DFT results

## monoclinic Sr₂LaRh (space group #8), neutral rhodium self-interstitial (Rhᵢ), pure-element reservoirs, 36-atom supercell
r²SCAN+SOC results
remark: doubtful: it includes the strain energy of another functional's geometry
formation enthalpy: -1.20 eV

## cubic K₂HfTaO₆ (space group #225), neutral nitrogen interstitial (Nᵢ), pure-element reservoirs, 40-atom supercell
r²SCAN+D3(BJ)-ATM results
formation enthalpy: 0.86 eV

## trigonal InAl₅N₅P (space group #156), neutral oxygen interstitial (Oᵢ), pure-element reservoirs, 48-atom supercell
DFT-r2SCAN results
formation enthalpy: -2.13 eV

## orthorhombic Ba₃Ge₂Si₂ (space group #71), neutral germanium self-interstitial (Geᵢ), pure-element reservoirs, 35-atom supercell
DFT-HSE06 results
remark: doubtful: it includes the strain energy of another functional's geometry
formation enthalpy: 0.84 eV

## cubic Ca₃YAu₄ (space group #229), neutral oxygen interstitial (Oᵢ), pure-element reservoirs, 32-atom supercell
DFT-r2SCAN results
formation enthalpy: -3.52 eV

## triclinic KAuBr₆ (space group #2), neutral potassium monovacancy (VK), pure-element reservoirs, 32-atom supercell
DFT-PBEsol results
formation enthalpy: 4.45 eV

## hexagonal Mg₂Zr₃Pd₃ (space group #193), neutral palladium monovacancy (VPd), pure-element reservoirs, 32-atom supercell
DFT (LDA) results
remark: doubtful: it includes the strain energy of another functional's geometry
formation enthalpy: 2.84 eV

## monoclinic Sr₃Ag₈In₃ (space group #12), neutral indium on the silver site (InAg) (6-fold site), pure-element reservoirs, 28-atom supercell
r²SCAN+SOC results
remark: doubtful: it includes the strain energy of another functional's geometry
formation enthalpy: -0.40 eV

## hexagonal Pd₅Al₃ (space group #193), neutral palladium monovacancy (VPd) (8-fold site), 32-atom simulation cell, Al-rich chemical potentials
MACE-MPA-0 (machine-learned potential) results
formation enthalpy: 0.12 eV

## Ca3STe2 (space group P-3m1), neutral Li interstitial, 24-atom cell, from the pure elements
MACE-MPA-0+D3(BJ) (machine-learned potential) results
formation enthalpy: 0.12 eV

## Y2CuCo3Ge4 (space group P-4m2), neutral Co vacancy (5-fold site), 30-atom cell, from the pure elements
DFT-r2SCAN results
remark: doubtful
formation enthalpy: 0.16 eV

## trigonal ZnBi₂O₆ (space group #162), neutral bismuth self-interstitial (Biᵢ), pure-element reservoirs, 27-atom supercell
DFT-r2SCAN results
remark: doubtful: the cells may differ in a second way, such as a distortion that only some of them made, so their differences needn't come from the stated change
formation enthalpy: -3.16 eV

## NbWS₃Se, neutral sulfur on the selenium site (SSe) in a sheet, pure-element reservoirs, 36-atom supercell
rev-vdW-DF2 results
remark: doubtful: it includes the strain energy of another functional's geometry
formation enthalpy: -0.67 eV

## triclinic Cu₂HfSSe₂ (space group #2), neutral sulfur on the selenium site (SSe) (6-fold site), pure-element reservoirs, 24-atom supercell
r²SCAN+SOC results
remark: doubtful: it includes the strain energy of another functional's geometry
formation enthalpy: -0.18 eV

## hexagonal BaGa (space group #194), neutral gallium monovacancy (VGa), 24-atom simulation cell, Ba-rich chemical potentials
DFT-r2SCAN results
remark: doubtful
formation enthalpy: -0.11 eV

## rhombohedral MgIrZn₂O₆ (space group #146), neutral hydrogen interstitial (Hᵢ), pure-element reservoirs, 40-atom supercell
rev-vdW-DF2 results
remark: doubtful: it includes the strain energy of another functional's geometry
formation enthalpy: -0.84 eV

## triclinic In₅Ga₂Te₅Se₂ (space group #1), neutral indium monovacancy (VIn) (site 2 of 5), pure-element reservoirs, 42-atom supercell
DFT-HSE06 results
remark: doubtful: it includes the strain energy of another functional's geometry
formation enthalpy: -0.14 eV

## monoclinic YFe₄Ni₈ (space group #12), neutral iron monovacancy (VFe), pure-element reservoirs, 26-atom supercell
DFT-PBEsol results
remark: doubtful: it relaxed to a cell whose proportions differ from the given one's by over 8%
formation enthalpy: 1.39 eV

## hexagonal Hf₃C₂Si (space group #194), neutral hafnium monovacancy (VHf) (6-fold site), pure-element reservoirs, 36-atom supercell
DFT-PBEsol results
formation enthalpy: 7.98 eV

## tetragonal CaRhSiN (space group #129), neutral nitrogen on the silicon site (NSi), pure-element reservoirs, 32-atom supercell
MACE-MPA-0 (machine-learned potential) results
formation enthalpy: 3.12 eV

## rhombohedral InAl₂N₃ (space group #146), neutral aluminum monovacancy (VAl) (site 2 of 2), pure-element reservoirs, 24-atom supercell
MACE-MPA-0 (machine-learned potential) results
formation enthalpy: 8.81 eV

## Y2IrRh (space group P4/mmm), neutral Y-on-Ir antisite, 32-atom cell, from the pure elements
MACE-MPA-0 (machine-learned potential) results
formation enthalpy: 2.62 eV

## Sc5InN6 (space group Pmmm), neutral N interstitial, 48-atom cell, from the pure elements
PET-OMat-S (machine-learned potential) results
formation enthalpy: 3.42 eV

## monoclinic Cd₇HgS₇Se (space group #8), neutral cadmium self-interstitial (Cdᵢ), pure-element reservoirs, 32-atom supercell
DFT (LDA) results
remark: doubtful: it includes the strain energy of another functional's geometry
formation enthalpy: 0.72 eV

## rhombohedral Ga₈P₅As₃ (space group #160), neutral phosphorus monovacancy (VP) (site 2 of 5), pure-element reservoirs, 48-atom supercell
PET-MAD-S 1.6 (machine-learned potential) results
formation enthalpy: 3.67 eV

## orthorhombic TaTe₅ (space group #63), neutral tellurium monovacancy (VTe) (6-fold site), 36-atom simulation cell, Ta-rich chemical potentials
optB88-vdW results
remark: doubtful: it includes the strain energy of another functional's geometry
formation enthalpy: 0.03 eV

## tetragonal Hf₃ZrPd₂ (space group #99), neutral zirconium on the hafnium site (ZrHf) (next to 9 Hf and 5 Pd), pure-element reservoirs, 24-atom supercell
LAK results
remark: doubtful: it includes the strain energy of another functional's geometry
formation enthalpy: 0.08 eV

## orthorhombic Si₂CGe (space group #26), neutral silicon monovacancy (VSi) (site 4 of 4), pure-element reservoirs, 32-atom supercell
DFT (LDA) results
remark: doubtful: it includes the strain energy of another functional's geometry
formation enthalpy: 2.19 eV

## MgAu6In (space group P-6m2), neutral In interstitial, 24-atom cell, from the pure elements
DFT-r2SCAN results
remark: doubtful
formation enthalpy: 1.84 eV

## rhombohedral AgAsO₃ (space group #148), neutral silver on the arsenic site (AgAs), pure-element reservoirs, 30-atom supercell
r²SCAN+D3(BJ)-ATM results
remark: doubtful: it includes the strain energy of another functional's geometry
formation enthalpy: 5.93 eV

## Ga₄Te₂SeS, neutral gallium monovacancy (VGa) (site 5 of 8) in a sheet, pure-element reservoirs, 32-atom supercell
DFT-PBEsol results
formation enthalpy: 2.30 eV

## hexagonal lanthanum yttrium oxide (space group #187), neutral lanthanum monovacancy (VLa), pure-element reservoirs, 30-atom supercell
DFT-HSE06 results
remark: doubtful: it includes the strain energy of another functional's geometry
formation enthalpy: 12.22 eV